DFT results

r2SCAN+rVV10//rev-vdW-DF2 gives the reaction AlH3(N(CH3)3)* → AlH3* + N(CH3)3* on Mo(110) precovered with 10.7 F per nm² (simulation cell of 1.12 nm² in the surface plane) (remark: the same calculation in rev-vdW-DF2 missed its lab check on clean surfaces' barriers; the layer has a lower arrangement that the search missed; the barrier may be too high, as the path starts above the reactants' lowest state; the layer rearranges into a higher form than its reference, and a lower one may exist; only an estimate, as no saddle converged) an energy of the activated complex relative to the reactant in the gas phase of -1.73 eV.

r2SCAN+rVV10 predicts that a short-circuited Mo(110)/Hf$_{0.5}$Zr$_{0.5}$O$_2$(001)/Mo(110) capacitor with a polar Pca2_1 film (8 cation planes thick, ordered alloy, bcc Mo strained to fit the film, abrupt single-domain model, polarization counted from cubic fluorite, with W in place of all the outermost cations and 1 O added for each outermost cation at its top interface, polarized toward the top interface, at the interface that the polarization points away from) (remark: not checked against measurements) has an areal density of contacts between hafnium in the film and molybdenum in the electrode of 12.6 per nm², a shortest Hf(film)–Mo(electrode) distance of 2.94 Å and a mean contact distance d(Hf_film–Mo_electrode) of 3.41 Å.

GGA-PBEsol gives Ge-doped anatase TiO$_2$ (7 Ge replacing Ti per 8 f.u.) (one quasi-random structure, cell and atomic positions fully optimized) (remark: the same calculation in r2SCAN+rVV10 missed its lab check; these methods wrongly put other TiO2 phases below rutile) a total energy referenced to the rutile polymorph of 165.9 meV per formula unit.

transition-state theory on CCSD(T)//PBE0-D3(BJ) gives the gas-phase reaction ZnHF → Zn + HF (remark: not checked against measurements) a log10[k∞(200 °C)/s⁻¹] of -16.3, a log10[k∞(300 °C)/s⁻¹] of -11.0 and a log10[k∞(400 °C)/s⁻¹] of -7.3.

PBEsol on rescaled r2SCAN geometries predicts that a free-standing 1.04 nm diameter [110] nanowire of Au (Fm-3m) (14 atoms per repeat) (remark: not checked against measurements) has a formation energy per atom relative to the parent bulk crystal at 0 K of 0.497 eV/atom and an excess energy per unit nominal surface area at 0 K of 1.20 J/m2.

B2GP-PLYP-D3(BJ)//ωB97X-D3(BJ) predicts that gaseous Sb(CF3) (name: (trifluoromethyl)antimony) (remark: the singlet is spin-contaminated, so the true gap is probably about twice this) has a singlet–triplet electronic energy gap (E$_S$ − E$_T$) of 0.32 eV.

PBEsol with a finer k-mesh on r2SCAN+rVV10 geometries gives a shorted capacitor of tetragonal (P4mm) BaTiO3 (001) between Ir(001) electrodes (16 cation planes thick, ending in TiO2 below and BaO above, fcc Ir strained to fit the film, abrupt single-domain model, polarized toward the top interface) (remark: the same calculation in HSE06 missed its lab check) an n-type SBH (polarization away from the interface) of 0.31 eV, a φ$_{Bn}$ at the interface where P points from the film into the electrode of 0.82 eV, a depth of the valence-band maximum below the electrode Fermi level (P away from the interface) of 1.53 eV and a Φ$_p$ (P pointing toward the interface) of 1.01 eV.

scalar-relativistic Hartree-Fock predicts that an isolated pair of neutral K and As atoms (lowest electronic state found, relative to the separate atoms) (remark: not checked against measurements) has a V(r = 1.1 Å) of 79.43 eV, a V(r = 1.2 Å) of 53.61 eV, a V(r = 1.3 Å) of 36.57 eV, a V(r = 1.4 Å) of 25.38 eV, a V(r = 1.5 Å) of 18.02 eV and a V(r = 1.6 Å) of 13.11 eV.

PBE0-D3(BJ) gives the gas-phase reaction Al(N(CH3)2)2F → AlH(N(CH3)2)F + CH3NCH2 (remark: not checked against measurements) a ΔH_298K of reaction of 173.4 kJ/mol and a reaction entropy at 298 K and 1 bar of 170 J/(mol K).

PBEsol on r2SCAN geometries predicts that B on N's site at the coherent twin boundary through the cations on (111) in TiN (Fm-3m) (remark: not checked against measurements; the reference site may not be converged) has a segregation energy at the site closest to the fault plane (negative = bound) of -0.003 eV and an E$_{seg}$ at the most stable site near the fault, negative for binding of -0.036 eV.

RPBE gives an N dangling bond (backed by two Al and one Ga) near the interface of Si3N4 on the polar faces of Al0.25Ga0.75N (0.8 Å into the Al0.25Ga0.75N from interface 2, the N face, (000-1), of Al0.25Ga0.75N against Si3N4, total charge 0, reaction: N• + H2 → N-H + H) (remark: one path at one site in one model; the released atom ends up bonded, not free; the start is hardly a minimum; the H2 is bound to the site; not checked against measurements) an energy of the initial state with respect to the neutral dangling bond plus free H$_2$ of 0.78 eV.

a collision-limit estimate on ωB97M-V//PBE0-D3(BJ) gives the gas-phase reaction GaMe3(OH2) → GaMe3 + H2O (remark: not checked against measurements) an upper bound on log10(k∞/s⁻¹) at 200 °C of 12.2 and an upper bound on log10(k∞/s⁻¹) at 300 °C of 12.9.

As measured, Si (Fd-3m) has a defect level below the conduction band of 0.53 eV (for Co, acceptor, Co2- level). HSE06 gives a substitutional Co atom (CoSi) in diamond cubic silicon (lowest formation energy configuration for each q) a (−/2−) CTL above the VBM of 0.92 eV, a pressure coefficient of the (-1/-2) transition level relative to the valence band maximum of 11 meV/GPa and a pressure coefficient of E$_C$ − ε(-1/-2) of -28 meV/GPa.

GGA-PBEsol predicts that the band of the C-C stretch of CH3 bonded to C (mixed with the wag of CH2 bonded to C and Si; one mode per cell) at the reacting site after the step O-H* + Si(nPr)Cl3 → O-Si(nPr)Cl2* + HCl on amorphous SiO$_2$ with a surface OH density of 4.1 nm⁻² (lateral cell size 1.5 nm²) (remark: not checked against measurements; one small patch, and a learned potential made the glass; the product may have lower forms) has an IR band intensity per simulation cell (electric field along the surface normal) of 0.3 km/mol.

DLPNO-CCSD(T)/CBS//B3LYP-D4 plus ωB97M-V/SMD solvation gives the aqueous cleavage of the Si-Si bond of SiH(OSiH3)(SiH3)-SiH3 (a cluster model of silicon's native oxide) by F⁻ (3 further explicit waters, etchant at 1 mol/L, associative path) (remark: this method missed its lab check; the change with temperature is unreliable; B3LYP-D4 and ωB97M-V disagree, so the saddle may be misplaced) a log10 of the pseudo-first-order Eyring rate constant per bond in s⁻¹ at 80 °C and 1 mol/L etchant of -0.7.

GGA-PBEsol gives randomly placed Si vacancies in W5Si3 (I4/mcm) (6.2 per 100 lattice sites, or 17% of the Si sites) a crystal density of 14.9 g/cm^3 and a (V − V$_{perfect}$)/V$_{perfect}$ at equal number of lattice sites (uncertainty ≥ 0.5 pp) of -2.6 %.